{"compound": "SrAuIn(100)", "space_group": "Pnma, orthorhombic", "system": "t_film = 11.5 Å", "method": "r2SCAN", "N(E) within ~0.2 eV of EF [states/eV per atom]": 0.624}
{"compound": "ruthenium oxide (RuO₂)", "space_group": "C2/m, monoclinic", "system": "(110) facet, t_film = 9.0 Å", "method": "r2SCAN", "γ_surf [J m-2]": 1.78}
{"compound": "Li₄CuNBr₂(100)", "space_group": "Immm, orthorhombic", "system": "t_film = 9.1 Å", "method": "WC", "workfunction [eV]": 3.05}
{"compound": "RhAu₂Zn₃", "space_group": "P4/mmm, tetragonal", "system": "neutral zinc-on-gold antisite, relative to the pure elements, supercell of 24 atoms", "method": "AM05", "remark": "doubtful: it includes the strain energy of another functional's geometry", "formation energy E_f [eV]": 0.39}
{"compound": "Ti₅Co₆Cu(001)", "space_group": "Immm, orthorhombic", "system": "t_film = 18.1 Å", "method": "r2SCAN", "workfunction [eV]": 4.50}
{"compound": "FrRb2TaTe4", "space_group": "I-42m", "system": "(100) surface, 8.7 Å film", "method": "r2SCAN", "γ_surf [J m-2]": 0.17}
{"compound": "CoPt2Cu2", "space_group": "R3m", "system": "(11-20) surface, 5.3 Å film", "method": "HSE06", "remark": "doubtful: it includes the strain energy of another functional's geometry", "γ_surf [J m-2]": 1.78}
{"compound": "PdIn₂", "space_group": "Fm3̄m, cubic", "method": "MACE-MPA-0 (machine-learned potential)", "volume per atom [Å3/atom]": 22.6}